DFT results

Pt5Cu in P-6m2 by EAM (force field) => B_0 229 GPa
MnBi2O6 in P-31m by HSEsol (remark: not the ground state) => largest local magnetic moment (spin contribution) 3.226 Bohr magnetons
Cd2AlBiO6 in R3 by SevenNet-0 (machine-learned potential) => B_0 125 GPa
TaWIr3Co3 in Amm2, pressurized to 20 GPa by r²SCAN => magnetic moment 0.3 Bohr magnetons per atom
VRu2WN4 in P3m1 by PET-OMat-S (machine-learned potential) => volume per atom 10 Å³/atom
Ruddlesden-Popper Ba2SnO4 in I4/mmm, +2% uniaxial strain along [110] by r²SCAN => electron effective mass 0.40 m_0
C5H4As2O3Se2 in P-1, pressurized to 2 GPa by r2SCAN+D4 => calculated bandgap 1.2 eV
tellurobismuthite (Bi2Te3), ε_[0001] = +2.4%, uniaxial by HISS => electron effective mass 0.13 m_0 [measured: unstrained Bi2Te3 (tetradymite, R-3m): electron mass = 0.58 m_e (density-of-states)]